| crystal | system | method | remark | result |
|---|---|---|---|---|
| the aqueous cleavage of the Si-O bond of SiF2-O in the ring SiF2O(SiH2O)3 (a cluster model of SiO2) by acid hydrolysis with H3O⁺ | 3 further explicit waters, etchant at 1 mol/L, associative path | LC-ωPBE-D3(BJ)/SMD//B3LYP-D4 | this method missed its lab check; probably too high, as the hydronium must stay beside the bond | ΔG(separated reactants → reactant complex) at 25 °C 39.5 kJ/mol; ΔG of TS1 for Si-O bond formation at 25 °C with respect to the separate reactants 79.5 kJ/mol; G_rel of the 1st intermediate (adduct, T = 25 °C, referenced to separated reactants) 68.6 kJ/mol; Gibbs free energy of the second transition state (H transfer) relative to the separated reactants at 25 °C 79.0 kJ/mol; Gibbs free energy change from the separated reactants to the second intermediate, an adduct, at 25 °C 71.9 kJ/mol; Gibbs energy ΔG of transition state 3 (hydrogen transfer step) with respect to infinitely separated reactants at 25 °C 75.5 kJ/mol |
| aqueous cleavage of the Si-O bond of Si(CH3)3-OSiH3 (a cluster model of a low-k organosilicate) by water (helped by acetic acid) | 3 further explicit waters, etchant at 1 mol/L, direct path with no adduct | LC-ωPBE-D3(BJ)/SMD//B3LYP-D4 | this method missed its lab check | ΔG(separated reactants → reactant complex) at 25 °C 22.5 kJ/mol; Gibbs energy of the transition state relative to the separated reactants (Si-O forms, Si-O breaks and H transfer, 25 °C) 101.7 kJ/mol; ΔG of the product complex vs. separated reactants (25 °C) 36.1 kJ/mol |
| acidic Sn–O hydrolysis (cluster: Sn(OH)₃-OSn(OH)₃, model for: SnO₂, etchant: aq. H₃O⁺) | 1 further explicit water, etchant at 1 mol/L, hydrolysis | r²SCAN-D4/SMD//B3LYP-D4 | this method missed its lab check; includes the metal's uptake of water; the metal may hold too few waters; with so few waters the separated reactants lie too high, so the etchant seems too reactive; forms with a further bridge, which can be much lower, were left out | ΔG(separated reactants → reactant complex) at 25 °C -52.3 kJ/mol; transition-state Gibbs energy with respect to the separated reactants (Sn–O scission, 25 °C) -12.8 kJ/mol; ΔG of the product complex vs. separated reactants (25 °C) -14.8 kJ/mol |
| the aqueous cleavage of the Ge-H bond of Ge(OH)3-H by F⁻ | 3 further explicit waters, etchant at 1 mol/L, associative path | DLPNO-CCSD(T)/CBS//B3LYP-D4 plus ωB97M-V/SMD solvation | this method missed its lab check | ΔG(separated reactants → reactant complex) at 25 °C 23.5 kJ/mol; ΔG of TS1 for Ge-F bond formation at 25 °C with respect to the separate reactants 38.5 kJ/mol; G_rel of the 1st intermediate (adduct, T = 25 °C, referenced to separated reactants) 39.0 kJ/mol; Gibbs free energy change ΔG on going from the separated reactants to the second TS (Ge–H scission) at 25 °C 159.8 kJ/mol; free energy of intermediate 2, with the bond cleaved and a new group on the centre, relative to the isolated reactants at 25 °C 145.7 kJ/mol; free energy of the third transition state (2 hydrogen transfers) relative to the isolated reactants at 25 °C 160.1 kJ/mol |
| the aqueous cleavage of the Si-O bond of Si(OH)2F-OSiH3 (a cluster model of SiO2) by water (helped by H3PO4) | 3 further explicit waters, etchant at 1 mol/L, associative path | ωB97M-V/C-PCM//B3LYP-D4 | this method missed its lab check | ΔG(separated reactants → reactant complex) at 25 °C 39.6 kJ/mol; ΔG of TS1 for Si-O bond formation at 25 °C with respect to the separate reactants 49.3 kJ/mol; G_rel of the 1st intermediate (adduct, T = 25 °C, referenced to separated reactants) 57.4 kJ/mol; Gibbs free energy of the second transition state (H transfer) relative to the separated reactants at 25 °C 51.0 kJ/mol; Gibbs free energy change from the separated reactants to the second intermediate, an adduct, at 25 °C 57.9 kJ/mol; Gibbs energy ΔG of transition state 3 (hydrogen transfer step) with respect to infinitely separated reactants at 25 °C 62.4 kJ/mol |
| aqueous cleavage of the Si-O bond of Si(CH=CH2)(OH)2-OSiH3 (a cluster model of a low-k film or a silane's monolayer) by OH⁻ | 3 further explicit waters, etchant at 1 mol/L, associative path | ωB97M-V/C-PCM//B3LYP-D4 | this method missed its lab check | ΔG(separated reactants → reactant complex) at 25 °C -13.0 kJ/mol; ΔG of TS1 for Si-O bond formation at 25 °C with respect to the separate reactants 37.5 kJ/mol; Gibbs free energy of the intermediate (adduct) relative to the separated reactants at 25 °C 14.0 kJ/mol; Gibbs free energy change ΔG on going from the separated reactants to the second TS (Si–O scission) at 25 °C 30.5 kJ/mol; ΔG of the product complex vs. separated reactants (25 °C) -17.2 kJ/mol |
| the aqueous cleavage of the Ge-Ge bond of GeH2(GeH3)-GeH3 (a cluster model of germanium) by OH⁻ | 3 further explicit waters, etchant at 1 mol/L, direct path with no adduct | r²SCAN-D4/SMD//B3LYP-D4 | this method missed its lab check | ΔG(separated reactants → reactant complex) at 25 °C 33.0 kJ/mol; Gibbs energy with respect to the infinitely separated reactants of the intermediate with the bond cleaved and a new group attached to the centre at 25 °C 87.0 kJ/mol; Gibbs free energy of the second transition state (H transfer) relative to the separated reactants at 25 °C 94.8 kJ/mol; ΔG of the product complex vs. separated reactants (25 °C) 36.2 kJ/mol |
| W–O bond cleavage in WO₂(OH)-OWO₂OH (a cluster model of WO₃) by H₂PO₄⁻ in aqueous solution | 3 further explicit waters, etchant at 1 mol/L, a path on which the metal first binds the new group | r²SCAN-D4/SMD//B3LYP-D4 | this method missed its lab check; includes the metal's uptake of water; the metal may hold too few waters; forms with a further bridge, which can be much lower, were left out | ΔG(separated reactants → reactant complex) at 25 °C -52.2 kJ/mol; G_rel of the intermediate after coordination of a new non-water ligand to the metal and before bond cleavage (25 °C, reference: separated reactants) -81.5 kJ/mol; Gibbs free energy change ΔG on going from the separated reactants to the second TS (W–O scission) at 25 °C -38.7 kJ/mol; ΔG of the product complex vs. separated reactants (25 °C) -45.7 kJ/mol |